HfNW (P31m), P atom occupying a N lattice site (P_N) (site 2 of 2), 1 in 9 / DFT-LDA / substitution energy: 3.3 eV